With r²SCAN, we obtain for V2WO8 (Cm, #8) a shear modulus of elasticity of 49.3 GPa, a Young's modulus of 126 GPa, a transverse contraction ratio of 0.28, a density of 4.81 g cm⁻³, a modulus of hydrostatic compression of 63.5 GPa and an A^U of 2.6.